DFT results

- Al₃Sc (Pm-3m, cubic), Na diffusion via vacancies, substitutional on the Al site, paired with V_Al: r2SCAN (remark: not checked against measurements; activation energies built on it missed their lab check) barrier to long-range 3D migration 1.12 eV, peak energy of the highest impurity–vacancy exchange step, measured from the most strongly bound impurity–vacancy pair 0.25 eV
- diffusion of the Si self-interstitial along the Σ9 (221)[1-10] symmetric tilt grain boundary in fluorite CoSi2: r2SCAN (remark: not checked against measurements; a path might leave an antisite behind) barrier height for diffusive migration along [11-4] 1.67 eV
- TaSi₂ (P6₂22, hexagonal), interstitial Na diffusion: r2SCAN (remark: not checked against measurements) energy barrier for migration parallel to [001] 0.78 eV, barrier to long-range 3D migration 1.55 eV, solution energy at the highest saddle point, relative to bulk Na 7.53 eV
- ZnO, interstitial Be diffusion, path: the lowest for long-range travel within one plane, charge +2: HSE06 (remark: not checked against measurements) barrier height for migration 0.80 eV, ΔV_m (> 0 if the migration barrier rises under compression) -3.0 Å3, ∂E_m/∂ε_biax in the (001) plane, tensile strain positive -4 meV/%, minimum strain derivative of the migration barrier over orientations, uniaxial stress along [100] (tensile strain positive) -20 meV/%, highest change in migration barrier per unit tensile strain over all orientations, uniaxial stress along [100] 8 meV/%
- 4H-SiC (P63mc), Mo migration by the interstitial mechanism, path: the lowest for long-range travel within one plane, charge +1: HSE06 (remark: not checked against measurements) barrier height for migration 3.67 eV
- m-ZrO₂, diffusion of the S_O-v_O complex, path: the lowest for long-range travel within one plane, charge +2: HSE06 (remark: not checked against measurements) barrier height for migration 2.39 eV
- α-quartz SiO₂ (P3₂21, trigonal), interstitial Pd diffusion, path: the lowest for long-range travel along one line, charge 0: PBEsol (remark: not checked against measurements) barrier height for migration 0.11 eV
- RhSi (Pnma, orthorhombic), Si_Rh-V_Rh pair: r2SCAN (remark: this method missed its lab check on diffusion in compounds; a lower path may exist) migration barrier along c 2.81 eV, Q∥c (formation plus migration), stoichiometric crystal at 300 °C 7.41 eV, c-direction migration barrier E_m (reference: lowest metastable intermediate on the path) 2.72 eV
- Cu, interstitial O diffusion, path: the lowest for long-range travel: r2SCAN barrier height for migration 0.61 eV
- single aluminum adatom on the aluminum-terminated (100) face of CsCl-structured NiAl, unreconstructed surface, lowest-energy termination: RPBE (remark: the same calculation in r2SCAN missed its lab check on pure metals' adatoms; this ideal face wouldn't be stable in equilibrium) barrier height for migration 0.86 eV, activation energy Q for diffusion, formation plus migration, at exact stoichiometry and 300 °C 1.16 eV
- Zr2Si (I4/mcm), Zr vacancy: PBEsol (remark: the same calculation in r2SCAN missed its lab check on diffusion in compounds) migration barrier in the basal plane 1.64 eV, sum of defect formation energy and basal-plane migration barrier, stoichiometric crystal at 300 °C 5.52 eV, migration barrier along c 1.64 eV, Q∥c (formation plus migration), stoichiometric crystal at 300 °C 5.52 eV
- TiC (Fm-3m, cubic), interstitial Pt diffusion: optB86b-vdW on r2SCAN geometries (remark: not checked against measurements) barrier to long-range 3D migration 3.02 eV, solution energy at the highest saddle point, relative to bulk Pt 9.92 eV, ΔE (true interstitial − most stable form, on a host atom's site) 2.89 eV, activation energy for migration as a true interstitial, with no stop on a host atom's site 0.49 eV